r2SCAN on r2SCAN+rVV10 geometries gives a surface Ir atom (bonded to O and 9 Ir, and to Mg of the adsorbate; 1.3 Å below the adsorbate-free surface's top heavy atom) beside intact adsorbed MgCp2 on Ir(111), with a quarter layer of O in fcc hollows (2×2) (coverage 0.98 per nm²) (remark: partly dissociated, with a bond stretched by over 18%) a net Bader charge of the iridium atom in the ground state of -0.09 e and a final-state partial charge on Ir from Bader analysis, including the charge of the core hole of -0.22 e.